Simulation summary

V3Cu (Pm-3n), Cr substituting for V, 1 in 24 / PBEsol (remark: doubtful) / net spin moment of the cell: 2.68 μB
Ir$_3$Rh, (0001) surface slab, ~11 Å thick / HSE06 / density of states within about 0.2 eV of the Fermi level: 0.805 states/eV per atom